rhombohedral Bi1 Cl8 Cs1 Zn2 in R$\bar{3}$ was studied in r2SCAN+rVV10, where its electron density of states mass equals 1.0 m_e, its effective density of conduction states at 300 K equals 2.7e+19 per cm³, its distance to the next conduction band equals 0.25 eV, its hole mass equals 11 m_e, its hole density of states mass equals 14 m_e and its effective density of valence states at 300 K equals 1.3e+21 per cm³.
Th2Ni17-type Yb$_2$Co$_{17}$ was studied in DFT (r2SCAN), where its nearest neighbours (Co–Co) equals 2.29 Å and its nearest neighbours (Yb–Co) equals 2.87 Å.
ScZrFe10 in Pmmm was studied in DFT (r2SCAN), where its net magnetic moment equals 1.9 μB/atom.
monoclinic F6 Tl2 V1 in C2/m was studied in r2SCAN+U, where its electron mass (along b) equals 6.7 m_e, its electron mass (at 17° from the normal to the bc plane) equals 12 m_e and its electron mass (at 17° from c) equals 25 m_e.
monoclinic F4 Fe1 Sn1 in C2/c was studied in r2SCAN+U, where its volume equals 14 Å³/atom.
monoclinic K2 Nd1 P2 S7 in P2$_1$/c was studied in hybrid DFT (HSE06) (remark: 4f levels left out), where its calculated least direct gap equals 3.30 eV.
Within DFT (r2SCAN), tetragonal Co1 Fe4 Si1 in P4/mmm is found to have a bulk modulus of 197 GPa.
Within DFT (r2SCAN), La6Al7 in R-3m is found to have an electrons per atom (filled shells, La 5d) of 2.4, a band centre from the Fermi level (filled shells, La 5d) of -1.55 eV, an electrons per atom (filled shells, La 4f) of 0.1, a band centre from the Fermi level (filled shells, La 4f) of -1.03 eV, an electrons per atom (filled shells, Al 3p) of 2.0 and a band centre from the Fermi level (filled shells, Al 3p) of -2.50 eV.
triclinic C$_{22}$H$_{13}$ClN$_2$ in P$\bar{1}$ was studied in r2SCAN+rVV10, where its volume equals 10 Å³/atom.
Within DFT (r2SCAN), Ca7TiN6 in Ibam is found to have an energy above hull of 27 meV/atom, a cohesive energy of 4.61 eV/atom and a density of 2.99 g/cm³.
Sr2Mg2Zn15 in R-3m was studied in DFT (r2SCAN), where its width of hyperbolic range equals 0.00 eV and its mean interband ε2 from 800 to 2500 nm equals 56.
RhGeRuO6 in P42nm was studied in DFT (r2SCAN), where its field gradient Vzz (Ru) equals 18.3 ×10²¹ V/m², its field gradient's asymmetry (Ru) equals 0.22, its quadrupole coupling size (Ru) equals 204 MHz and its highest NQR line (Ru) equals 60.7 MHz.
trigonal O8 P2 Tl3 Y1 in P$\bar{3}$m1 was studied in DFT (r2SCAN), where its electrons per atom (filled shells, P 3p) equals 1.1, its band centre from the valence band top (filled shells, P 3p) equals -4.87 eV, its electrons per atom (filled shells, O 2p) equals 5.0 and its band centre from the valence band top (filled shells, O 2p) equals -2.38 eV.
monoclinic As2 Co1 Rh1 Zr2 in Pm was studied in DFT (r2SCAN), where its electron mass (along a) equals 1.5 m_e, its electron mass (along b) equals 2.4 m_e and its electron mass (normal to the ab plane) equals 23 m_e.
Within DFT (r2SCAN), tetragonal Co1 Mg2 Pt9 in P4/mmm is found to have a field gradient Vzz (Mg) of 0.04 ×10²¹ V/m², a field gradient Vzz (Co) of -2.74 ×10²¹ V/m², a field gradient's asymmetry (Co) of 0.00, a quadrupole coupling size (Co) of 27.8 MHz and a highest NQR line (Co) of 5.95 MHz.
Within DFT (r2SCAN), orthorhombic B1 La6 N3 O6 in Cmcm is found to have an electron density of states mass of 0.88 m_e, an effective density of conduction states at 300 K of 2.1e+19 per cm³, a distance to the next conduction band of 0.55 eV, a hole mass of 3.2 m_e, a hole density of states mass of 5.2 m_e and an effective density of valence states at 300 K of 3e+20 per cm³.